Cd2TeSe (space group R3m), (11-20) surface, ending in Cd2TeSe over Cd2TeSe, from the bulk band edges by r2SCAN+rVV10 => electron affinity 4.8 eV
Ba1 Ge4 O9 (space group P321), (10-11) surface plane, terminated by a half layer of O over Ge, from the bulk band edges by DFT-HSE06 => electron affinity 3.5 eV